Calculated properties

Task: estimate the MEAM (force field) result for Ni6CoFe2Mn in P2_1/m.
Answer: polycrystalline transverse sound velocity 3.032 km s⁻¹ and elastic-constant Debye temperature T_D 449.8 K

Q: What does SevenNet-l3i5 (machine-learned potential) give for YRu4As10P2 in P1?
A: The polycrystalline transverse sound velocity is 2.144 km s⁻¹ and the elastic-constant Debye temperature T_D is 274.8 K.

Task: estimate the PET-OMat-S (machine-learned potential) result for FeCuMnGe3 in Imma.
Answer: polycrystalline transverse sound velocity 3.050 km s⁻¹ and elastic-constant Debye temperature T_D 409.7 K

Task: estimate the SevenNet-l3i5 (machine-learned potential) result for CoNi3B4 in Cm.
Answer: polycrystalline transverse sound velocity 3.380 km s⁻¹ and elastic-constant Debye temperature T_D 567.1 K

Task: estimate the PET-MAD-S 1.6 (machine-learned potential) result for PoSe3 in Im-3m.
Answer: polycrystalline transverse sound velocity 1.453 km s⁻¹ and elastic-constant Debye temperature T_D 165.2 K

Task: estimate the PBEsol result for Ga2Zn2N2SO in Pm.
Answer: polycrystalline transverse sound velocity 3.283 km s⁻¹ and elastic-constant Debye temperature T_D 461.2 K

Task: estimate the PET-OMat-S (machine-learned potential) result for Co4SiGe3 in Cm.
Answer: polycrystalline transverse sound velocity 3.248 km s⁻¹ and elastic-constant Debye temperature T_D 458.7 K

Task: estimate the r²SCAN result for ZnPtMg in F-43m (remark: doubtful).
Answer: polycrystalline transverse sound velocity 1.572 km s⁻¹ and elastic-constant Debye temperature T_D 200.5 K

Task: estimate the PET-OMat-S (machine-learned potential) result for Fe3RuP4 in C2.
Answer: polycrystalline transverse sound velocity 2.879 km s⁻¹ and elastic-constant Debye temperature T_D 419.6 K

Task: estimate the PET-OMat-S+D3(BJ) (machine-learned potential) result for HgCd3MgSeTe4 in P1.
Answer: polycrystalline transverse sound velocity 1.471 km s⁻¹ and elastic-constant Debye temperature T_D 153.7 K

Q: What does PBEsol give for Li3PS3O in Cm?
A: The polycrystalline transverse sound velocity is 2.858 km s⁻¹ and the elastic-constant Debye temperature T_D is 371.5 K.

Task: estimate the SevenNet-0+D3(BJ) (machine-learned potential) result for Ca2AlCrF10 in P-1.
Answer: polycrystalline transverse sound velocity 3.251 km s⁻¹ and elastic-constant Debye temperature T_D 447.1 K

Q: What does PET-OMat-S (machine-learned potential) give for Sn2Ge2RuP4 in P1?
A: The polycrystalline transverse sound velocity is 3.095 km s⁻¹ and the elastic-constant Debye temperature T_D is 373.2 K.

Task: estimate the PBEsol result for Al4P3N in Pm-3m.
Answer: polycrystalline transverse sound velocity 4.818 km s⁻¹ and elastic-constant Debye temperature T_D 657.2 K

Task: estimate the MACE-MPA-0 (machine-learned potential) result for RuIr5Ta2Si4 in I4/mmm.
Answer: polycrystalline transverse sound velocity 2.622 km s⁻¹ and elastic-constant Debye temperature T_D 364.8 K

Q: What does PET-OMat-S (machine-learned potential) give for Nb5HfB4 in P4/m?
A: The polycrystalline transverse sound velocity is 4.184 km s⁻¹ and the elastic-constant Debye temperature T_D is 584.9 K.

Task: estimate the PBEsol result for rhombohedral MnCoLa2O6.
Answer: polycrystalline transverse sound velocity 2.499 km s⁻¹ and elastic-constant Debye temperature T_D 374.7 K

Task: estimate the MACE-MPA-0 (machine-learned potential) result for Ta3NbCo12 in Im-3m.
Answer: polycrystalline transverse sound velocity 3.181 km s⁻¹ and elastic-constant Debye temperature T_D 459.2 K

Q: What does PET-MAD-S 1.6 (machine-learned potential) give for Ti4C2SnPb in P2/m?
A: The polycrystalline transverse sound velocity is 3.193 km s⁻¹ and the elastic-constant Debye temperature T_D is 422.9 K.

Task: estimate the PBEsol result for Hg6TeSSe4 in Cm.
Answer: polycrystalline transverse sound velocity 1.318 km s⁻¹ and elastic-constant Debye temperature T_D 143.6 K

Task: estimate the PET-OMAD-S (machine-learned potential) result for CdNa2Br3Cl in Amm2.
Answer: polycrystalline transverse sound velocity 1.535 km s⁻¹ and elastic-constant Debye temperature T_D 166.7 K

Task: estimate the SevenNet-l3i5 (machine-learned potential) result for FeY8Sb3Te2Se2 in C2/m.
Answer: polycrystalline transverse sound velocity 2.061 km s⁻¹ and elastic-constant Debye temperature T_D 225.3 K

Task: estimate the PET-OMAD-S+D3(BJ) (machine-learned potential) result for CdRbKCl2Br2 in Cmcm.
Answer: polycrystalline transverse sound velocity 1.424 km s⁻¹ and elastic-constant Debye temperature T_D 153.1 K

Q: What does r²SCAN give for TaTi2Si4Ge2 in C2?
A: The polycrystalline transverse sound velocity is 4.459 km s⁻¹ and the elastic-constant Debye temperature T_D is 596.6 K.

Task: estimate the MACE-MPA-0 (machine-learned potential) result for SnHgCu2SeS3 in Cm.
Answer: polycrystalline transverse sound velocity 1.850 km s⁻¹ and elastic-constant Debye temperature T_D 218.2 K

Q: What does PET-MAD-S 1.6 (machine-learned potential) give for GaAlZn4Ag2Se8 in Amm2?
A: The polycrystalline transverse sound velocity is 2.075 km s⁻¹ and the elastic-constant Debye temperature T_D is 241.0 K.

Task: estimate the r²SCAN result for MoVB2 in Pmc2_1.
Answer: polycrystalline transverse sound velocity 5.419 km s⁻¹ and elastic-constant Debye temperature T_D 837.5 K

Task: estimate the PET-OMat-S (machine-learned potential) result for GaAl3Co2 in Pn-3m.
Answer: polycrystalline transverse sound velocity 2.901 km s⁻¹ and elastic-constant Debye temperature T_D 392.2 K

Q: What does PBEsol give for Al2Ga2ZnMgO8 in Imm2?
A: The polycrystalline transverse sound velocity is 4.304 km s⁻¹ and the elastic-constant Debye temperature T_D is 664.6 K.

Task: estimate the MACE-MPA-0 (machine-learned potential) result for VCr5Mo in P21/m.
Answer: polycrystalline transverse sound velocity 3.627 km s⁻¹ and elastic-constant Debye temperature T_D 519.0 K

Q: What does PET-MAD-S 1.6 (machine-learned potential) give for Pb4Ag3LiTe4F4 in I-42m?
A: The polycrystalline transverse sound velocity is 1.373 km s⁻¹ and the elastic-constant Debye temperature T_D is 162.7 K.

Task: estimate the MACE-MPA-0 (machine-learned potential) result for Fe3Ti3As2P in P-6.
Answer: polycrystalline transverse sound velocity 3.324 km s⁻¹ and elastic-constant Debye temperature T_D 470.2 K